Calculated properties

Mg3(BO3)(OH)2F in Pm | r2SCAN | mass per unit volume 2.84 g/cm3 | signed distance to the hull of all other phases (positive above) -2 meV atom⁻¹ | crystal binding energy relative to isolated atoms 5.18 eV per atom
GeSeS in P2$_{1}$/c | G0W0 from r2SCAN | calculated difference between the direct and fundamental G0W0 band gaps without excitonic effects 0.22 eV
Al$_{12}$ZnMg$_{16}$ in I$\bar{4}$3m, without spin polarization | r2SCAN | atomic volume 19.5 A^3/atom
CrBa$_{2}$O$_{5}$ in C2/m, (001)-oriented surface, without spin polarization | r2SCAN | surface formation energy 0.29 J/m^2
Pd$_{5}$Ni$_{3}$ in P4/mmm | r2SCAN | formation enthalpy 0.00 eV per atom
CoFe$_{4}$Th in P$\bar{6}$m2, (11$\bar{2}$2)-oriented surface | r2SCAN | surface formation energy 2.12 J/m^2
GaAl$_{2}$P$_{3}$O$_{12}$ in C2 | G0W0 with the Bethe-Salpeter equation (from r2SCAN) | G0W0-BSE energy of the first direct exciton 7.89 eV | calculated electron–hole binding energy counted in the optical gap E$_{opt}$ 1.34 eV
CuScSi in Pnma | r2SCAN | mass per unit volume 4.87 g/cm3 | signed distance to the hull of all other phases (positive above) -42 meV atom⁻¹ | crystal binding energy relative to isolated atoms 4.89 eV per atom | DOS at E$_{F}$ 0.30 per eV per atom; vs experiment: density 4.81 g/cm³ (TiNiSi type, X-ray density, X-ray diffraction)
Rh$_{5}$RbS$_{8}$ in C2/m, (20$\bar{1}$)-oriented surface | r2SCAN | ionisation energy 4.16 eV
orthorhombic HCl | the RPA on formation and cohesion (on r2SCAN's orbitals) | cohesive energy E$_{coh}$ from ACFDT-RPA 2.30 eV per atom | formation energy E$_{f}$ at the RPA level -0.56 eV per atom
TlFe$_{3}$S$_{2}$O$_{14}$H$_{6}$ in R$\bar{3}$m | r2SCAN+U (remark: the magnetic order is undecided) | maximum magnetic moment on an individual atom 4.05 Bohr magnetons | saturation magnetization 0.21 T | FM stabilisation energy against the most favourable competing order -71 meV per magnetic atom
CrLaSe$_{3}$ in Pnma | r2SCAN | atomic volume 22.8 A^3/atom